Computed values

| Crystal | System | Theory | Remark | Initial-state O 1s binding-energy shift (relative to its element's mean in the defect-free film) [eV] | Initial-state O 1s binding-energy shift (relative to the same atom without the defect) [eV] |
|---|---|---|---|---|---|
| a-InGaZnO$_{4}$ (low density, 5.53 g/cc) | O atom (bonded to 2 In and 1 Ga; 3.59 Å from the defect) at an O vacancy holding two H (charge 0; as two H on metals; the missing O was bonded to 1 In, 1 Ga and 1 Zn; nearest metals Zn at 2.6 Å, In at 2.6 Å, Ga at 2.7 Å, Zn at 2.9 Å and Zn at 3.2 Å) | r²SCAN | not checked against measurements; a learned potential made the glass; with the core hole its sign may differ | -0.34 | -0.02 |